First-principles data

Calculations on the metal atom (of those within 4 Å) whose 1s level changes most at interstitial H (charge +1) in low-density a-InGaZnO4 model with ρ = 5.53 g·cm⁻³ with HSE06 ΔSCF on r2SCAN geometries (remark: not checked against measurements; a learned potential made the glass; without the cell's charged background, about 0.2 eV higher per unit of positive charge; some sites aren't minima in HSE06; some sites include a lasting rearrangement of the glass) yield a Zn 2p ⟨ΔE_b⟩ over 11 Zn sites (zero at the mean Zn binding energy of the film without defects) of 0.32 eV, a lower end of the range of Zn 2p binding-energy shifts ΔE_b at 11 Zn sites (zero at the Zn mean of the film without defects) of -0.26 eV and a Zn 2p core-level binding energy shift relative to the Zn average in the defect-free film (maximum over 11 sites where the atom is Zn) of 0.68 eV.